orthorhombic SrSnO3 [No. 74], +2% biaxial strain in the (100) plane, other dimensions held
functional: DFT (r2SCAN)
remark: doubtful
hole conductivity effective mass (directional harmonic mean): 1.672 m0

orthorhombic Ag2TiSSe2 [No. 36]
functional: DFT-PBEsol
remark: doubtful: the gap is so narrow that the bands may be inverted
hole conductivity effective mass (directional harmonic mean): 0.380 m0

tetragonal NaAgTlPO4 [No. 82], on the lattice of KNaTlPO4
functional: HLE17
hole conductivity effective mass (directional harmonic mean): 2.719 m0

tetragonal K2MnCl4Br2 [No. 139], +2.4% uniaxial strain along [001], other dimensions held
functional: DFT (r2SCAN)
remark: doubtful
hole conductivity effective mass (directional harmonic mean): 1.267 m0

K2Hf2O5 [C2/m]
functional: TPSS
remark: doubtful
hole conductivity effective mass (directional harmonic mean): 3.019 m0

NaLiZnTe2 [P3m1]
functional: DFT-PBEsol
hole conductivity effective mass (directional harmonic mean): 0.363 m0

rhombohedral CsCN [No. 160]
functional: DFT (r2SCAN)
hole conductivity effective mass (directional harmonic mean): 2.200 m0

trigonal SiC [No. 156], -1% uniaxial strain along [1-100]
functional: EV93
hole conductivity effective mass (directional harmonic mean): 0.658 m0
50th-percentile optical transition energy: 7.621 eV
expt.: unstrained SiC (α, hexagonal, P63mc): hole mass = 1 m_e

monoclinic In2PbCl2Br2 [No. 12], +2.4% biaxial strain in the (001) plane
functional: rVV10
remark: doubtful
hole conductivity effective mass (directional harmonic mean): 0.718 m0

tetragonal C8H32N4O16P4 [No. 82], at 1 GPa
functional: HSE06+D3(BJ)
remark: doubtful
hole conductivity effective mass (directional harmonic mean): 9.072 m0

cubic Sc2Zr2O7 [No. 227]
functional: DFT (r2SCAN)
remark: doubtful
hole conductivity effective mass (directional harmonic mean): 1.134 m0

RbAsBr4 [C2]
functional: DFT (r2SCAN)
remark: doubtful
hole conductivity effective mass (directional harmonic mean): 4.059 m0

rhombohedral double perovskite Ba2BiTaO6, -1.6% uniaxial strain along [11-20]
functional: DFT-PBEsol
remark: doubtful: the cells may differ in a second way, such as a distortion that only some of them made, so their differences needn't come from the stated change
hole conductivity effective mass (directional harmonic mean): 0.418 m0
E_strain: -0.812 meV/atom
σ_uniaxial (tensile > 0): -0.413 GPa

triclinic C5H3IN2O2 [No. 1], at 4 GPa
functional: r²SCAN+D3(BJ)
hole conductivity effective mass (directional harmonic mean): 1.029 m0
50th-percentile optical transition energy: 5.226 eV

ZnO, +1.2% biaxial strain in the (10-10) plane
functional: SCAN+rVV10
hole conductivity effective mass (directional harmonic mean): 0.559 m0
E_strain: 1.909 meV/atom
mean in-plane stress σ∥ (positive = tensile): 2.264 GPa
expt.: unstrained ZnO (wurtzite, P63mc): hole mass = 0.59 m_e (single value)

monoclinic SbIn3Te6 [No. 11]
functional: DFT (r2SCAN)
hole conductivity effective mass (directional harmonic mean): 0.578 m0